First-principles data

initially bare TiN(100), then modified (N replaced by 2 O: 5.6 per nm²), recoil ejection of O from the surface, kick along the outward normal to the O atom, which has 4 O-Ti bonds to the surface and lies 2.09 Å below the highest atom, 0.71 nm² cell at 0 K by RPBE on r2SCAN geometries (remark: not checked against measurements) → energy to remove a neutral O atom to infinity without relaxation 7.97 eV
O-modified Al(111) (3.6 O nm⁻² added to the bare surface), recoil ejection of Al from the surface, Al given momentum along the outward surface normal, 6 Al-Al and 2 Al-O bonds to the rest of the surface, Δz = 0.61 Å below the highest atom, 0.83 nm² cell, 0 K by RPBE on r2SCAN geometries (remark: the same calculation in r2SCAN missed its lab check on differences between elements' cohesive energies) → energy to remove a neutral Al atom to infinity without relaxation 5.20 eV
Cl-modified Cu(100) (1.0 Cl nm⁻² added to the bare surface), recoil ejection of CuCl from the surface, kick along the outward normal to the group CuCl as a whole with ligands that it shared with its neighbours, which has 8 Cu-Cu and 3 Cl-Cu bonds to the surface and whose Cu lies 1.67 Å below the highest atom, 1.01 nm² cell at 0 K by RPBE on r2SCAN geometries (remark: the same calculation in r2SCAN missed its lab check on differences between elements' cohesive energies) → energy required to fully detach neutral CuCl without re-optimisation of either fragment 3.48 eV
rearranged form of fluorinated wurtzite ZnO(10-10), with F, recoil ejection of O from the surface, kick along the outward normal to the O atom, which has 4 O-Zn bonds to the surface and lies 1.75 Å below the highest atom, 1.34 nm² cell at 0 K by r2SCAN meta-GGA (remark: not checked against measurements) → energy to remove a neutral O atom to infinity without relaxation 7.02 eV
O-modified Ru(10-10) (4.4 O nm⁻² added to the bare surface), recoil ejection of O from the surface, outermost O atom with 3 O-Ru bonds to the surface, recoil along the outward surface normal, 0.92 nm² cell, 0 K by RPBE on r2SCAN geometries (remark: the same calculation in r2SCAN missed its lab check on differences between elements' cohesive energies) → energy to remove a neutral O atom to infinity without relaxation 5.55 eV
a-Si2N2O (NH2: 1.7 nm⁻², OH: 3.4 nm⁻², NH: 3.4 nm⁻²), recoil ejection of Si(OH) from the surface, Si(OH) kicked collectively along the outward normal, 1 Si–O + 2 Si–N bonds to the surface, Si depth 2.26 Å below the top atom, cell area 1.18 nm², 0 K by RPBE on r2SCAN geometries (remark: not checked against measurements; a learned potential made the glass) → energy required to fully detach neutral Si(OH) without re-optimisation of either fragment 12.28 eV
HF-modified H-Si(111) (originally one H on each top Si, 0.9 HF/nm² added), recoil ejection of H from the surface, primary knock-on atom H, 0.69 Å deeper than the outermost atom, 1 H–Si bond to the slab, directed along the normal toward vacuum, 1.15 nm² cell, 0 K by r2SCAN meta-GGA (remark: this method missed its lab check on differences between elements' cohesive energies) → energy to remove a neutral H atom to infinity without relaxation 3.46 eV
rearranged form of bare monoclinic HfO2(001), then modified (O replaced by S: 0.9 per nm²), recoil ejection of S from the surface, kick along the outward normal to the S atom, which has 3 S-Hf bonds to the surface and is outermost, 1.06 nm² cell at 0 K by r2SCAN+rVV10 on r2SCAN geometries (remark: not checked against measurements) → energy to remove a neutral S atom to infinity without relaxation 7.92 eV
F-modified Mo(110) (14.3 F nm⁻² added to the bare surface), recoil ejection of F from the surface, outermost F atom with 2 F-Mo bonds to the surface, recoil along the outward surface normal, 0.84 nm² cell, 0 K by PBEsol on r2SCAN geometries (remark: the same calculation in r2SCAN missed its lab check on differences between elements' cohesive energies) → energy to remove a neutral F atom to infinity without relaxation 5.45 eV
initially bare Ge(100), with buckled dimers (p(2×2)), then modified (added Cl: 6.3 per nm²), recoil ejection of GeCl from the surface, kick along the outward normal to the group GeCl as a whole, which has 3 Ge-Ge bonds to the surface and whose Ge lies 2.03 Å below the highest atom, 1.28 nm² cell at 0 K by r2SCAN meta-GGA (remark: this method missed its lab check on differences between elements' cohesive energies) → energy required to fully detach neutral GeCl without re-optimisation of either fragment 4.82 eV
(0001) surface of 4H-SiC with every top-layer Si capped by a single H, recoil ejection of SiH from the surface, kick 50° from the outward normal at a random open azimuth to the group SiH as a whole, which has 3 Si-C bonds to the surface and whose Si lies 1.49 Å below the highest atom, 0.98 nm² cell at 0 K by r2SCAN meta-GGA (remark: not checked against measurements) → energy required to fully detach neutral SiH without re-optimisation of either fragment 10.27 eV
SiO2(101) (α-cristobalite) with a surface F density of 4.9 nm⁻², recoil ejection of Si from the surface, Si knocked outward at 0° to the surface normal, starting 2.44 Å below the highest atom, 4 Si-O bonds to the substrate, 1.63 nm² supercell at 0 K by RPBE on r2SCAN geometries (remark: not checked against measurements) → energy to remove a neutral Si atom to infinity without relaxation 20.08 eV
bare In0.5Ga0.5As(110), recoil ejection of Ga from the surface, kick 25° from the outward normal at a random open azimuth to the Ga atom, which has 3 Ga-As bonds to the surface and lies 0.84 Å below the highest atom, 1.46 nm² cell at 0 K by r2SCAN+rVV10 on r2SCAN geometries (remark: not checked against measurements) → energy to remove a neutral Ga atom to infinity without relaxation 6.04 eV
fluorinated α-Al2O3(0001), with 15.3 bridging F per nm², then modified (O replaced by 2 F: 0.7 per nm²), recoil ejection of AlF from the surface, outward normal kick, whole AlF moiety with shared ligands, anchored by 2 Al-O, 3 Al-F and 1 F-Al bonds, Al 3.50 Å below the highest atom, 1.37 nm² cell, 0 K by r2SCAN meta-GGA (remark: not checked against measurements) → energy required to fully detach neutral AlF without re-optimisation of either fragment 14.65 eV
Si0.5Ge0.5(100)-(2×1):H, one H per dimer atom, with an added O areal density of 6.5 nm⁻², recoil ejection of SiO from the surface, kick along the outward normal to the group SiO as a whole with ligands that it shared with its neighbours, which has 2 Si-Si, 1 Si-Ge and 1 O-Si bonds to the surface and whose Si lies 3.56 Å below the highest atom, 1.22 nm² cell at 0 K by PBEsol on r2SCAN geometries (remark: not checked against measurements) → energy required to fully detach neutral SiO without re-optimisation of either fragment 7.57 eV
monolayer MoS2 with an areal density of 2.9 nm⁻² of Cl substituted on the S sublattice, recoil ejection of Mo from the surface, outward normal kick, Mo site with 4 Mo-S and 2 Mo-Cl bonds to the surface, 1.90 Å down from the uppermost atom, 1.40 nm² surface cell at 0 K by HSE06 on r2SCAN geometries (remark: not checked against measurements) → energy to remove a neutral Mo atom to infinity without relaxation 8.93 eV
hydroxylated MgO(111), with 13.1 bridging OH per nm², recoil ejection of OH from the surface, OH launched as a whole along the outward normal, its O having 3 bonds to surface Mg and lying 0.96 Å below the outermost atom, 0.91 nm² surface cell, T = 0 K by PBEsol on r2SCAN geometries (remark: not checked against measurements) → energy required to fully detach neutral OH without re-optimisation of either fragment 5.99 eV
fluorinated monoclinic-ZrO2(001) slab with 7.5 bridging F atoms/nm², recoil ejection of ZrF from the surface, outward normal kick, whole ZrF moiety with shared ligands, anchored by 4 Zr-O, 1 Zr-F and 1 F-Zr bonds, Zr 1.14 Å below the highest atom, 1.07 nm² cell, 0 K by r2SCAN+rVV10 on r2SCAN geometries (remark: not checked against measurements) → energy required to fully detach neutral ZrF without re-optimisation of either fragment 20.24 eV
initially clean a-InGaZnO4 carrying 3.4 HF per square nanometre, recoil ejection of InF from the surface, InF launched as a whole along the outward normal, its In having 4 bonds to surface O and lying 1.92 Å below the outermost atom, 1.16 nm² surface cell, T = 0 K by r2SCAN meta-GGA (remark: not checked against measurements; a learned potential made the glass) → energy required to fully detach neutral InF without re-optimisation of either fragment 8.07 eV
rearranged amorphous Si3N4 with NH2 and NH, then modified by adding 6.9 HF per nm², recoil ejection of SiF2 from the surface, SiF2 launched as a whole along the outward normal, its Si having 2 bonds to surface N and lying 3.41 Å below the outermost atom, 1.16 nm² surface cell, T = 0 K by HSE06 on r2SCAN geometries (remark: not checked against measurements; a learned potential made the glass) → energy required to fully detach neutral SiF2 without re-optimisation of either fragment 8.46 eV
GaN(0001), with three F for every four top Ga atoms, recoil ejection of F from the surface, kick along the outward normal to the F atom, which has 2 F-Ga bonds to the surface and lies 0.50 Å below the highest atom, 1.05 nm² cell at 0 K by HSE06 on r2SCAN geometries (remark: not checked against measurements) → energy to remove a neutral F atom to infinity without relaxation 5.77 eV
bare zinc-blende ZnS(110), recoil ejection of Zn from the surface, kick along the outward normal to the Zn atom, which has 3 Zn-S bonds to the surface and lies 0.56 Å below the highest atom, 1.22 nm² cell at 0 K by RPBE on r2SCAN geometries (remark: not checked against measurements) → energy to remove a neutral Zn atom to infinity without relaxation 4.24 eV
bare anatase TiO2(001), recoil ejection of O from the surface, kick along the outward normal to the O atom, which has 2 O-Ti bonds to the surface and lies 0.01 Å below the highest atom, 1.28 nm² cell at 0 K by r2SCAN+rVV10 on r2SCAN geometries (remark: not checked against measurements) → energy to remove a neutral O atom to infinity without relaxation 8.76 eV